With rev-vdW-DF2, we obtain for a sheet of WSSe (Imm2, No. 44) (2 layers thick) a cleavage energy of 0.40 J/m2.

Calculations on TiSi (Cmmm, No. 65) with DFT (PBE) yield a volume of 14.6 Å³/atom.